DFT results

| formula | space group | theory | result |
|---|---|---|---|
| tetragonal SnCdPbBr6 | P42nm, #102 | r2SCAN+rVV10 | mean Bader charge on lead atoms 1.22 e; mean Bader charge on cadmium atoms 1.11 e; mean Bader charge on tin atoms 1.23 e; mean Bader charge on bromine atoms -0.59 e |
| trigonal Ga2Zn2AgCa | P-3m1, #164 | r²SCAN | real part of the dielectric function at 633 nm -8.5; imaginary part of the dielectric constant at a wavelength of 633 nm 21 |